DFT results

AgHg<sub>2</sub>GaS<sub>4</sub> [I-42m] by BLYP -> theoretical E<sub>gap</sub> 0.00 eV
LaCo2Sb2 [Fmmm] by HSE12s (remark: doubtful: it relaxed to a cell whose proportions differ from the given one's by over 8%) -> theoretical E<sub>gap</sub> 0.00 eV
MgHg<sub>3</sub>Se<sub>2</sub>Te<sub>2</sub> [P3m1], under 8 GPa pressure by HSE06 hybrid DFT -> theoretical E<sub>gap</sub> 0.26 eV
LiFe<sub>2</sub>IO<sub>6</sub> [R3], using the LiNi<sub>2</sub>IO<sub>6</sub> cell parameters by HSE06 hybrid DFT -> theoretical E<sub>gap</sub> 2.56 eV
SnGeSTe [Pmn2<sub>1</sub>] by r²SCAN+rVV10 -> theoretical E<sub>gap</sub> 0.72 eV
TlSe-type In<sub>0.5</sub>Ga<sub>0.5</sub>Te [I4/mcm], +2% (110) biaxial strain by HISS -> theoretical E<sub>gap</sub> 0.43 eV
TiWS<sub>2</sub>Se<sub>2</sub> [P-3m1], under 6 GPa pressure by LDA+SOC -> theoretical E<sub>gap</sub> 0.00 eV
fluorine [P6<sub>3</sub>/m], under 1 GPa pressure by GW (G0W0@PBEsol) -> theoretical E<sub>gap</sub> 10.66 eV
SrTiF<sub>5</sub> [C2/c], under 1.5 GPa pressure by HSE06 hybrid DFT -> theoretical E<sub>gap</sub> 3.23 eV
BeAl<sub>2</sub>Te<sub>3</sub>Se [P1] by B3LYP+SOC -> theoretical E<sub>gap</sub> 2.67 eV
ScZr2Ge6 [P6/mmm] by HSE06 hybrid DFT -> theoretical E<sub>gap</sub> 0.00 eV
Sc2CS [R3m], -1% biaxial strain in the (0001) plane by mBJ -> theoretical E<sub>gap</sub> 0.88 eV
In<sub>4</sub>PAsSb<sub>2</sub> [Pmm2], -0.5% (001) biaxial strain by HSE03 -> theoretical E<sub>gap</sub> 0.18 eV
Cu3Au-type Mg<sub>3</sub>In by HSE06 hybrid DFT -> theoretical E<sub>gap</sub> 0.00 eV [expt.: band gap = 0 eV (AuCu3 type, a metal, no gap)]
CsNaHgSe<sub>2</sub> [I-4m2] by GGA-PBEsol -> theoretical E<sub>gap</sub> 0.53 eV
NbF2Cl2 [P2/c], at 4.5 GPa by HSE06+D3(BJ) -> theoretical E<sub>gap</sub> 0.00 eV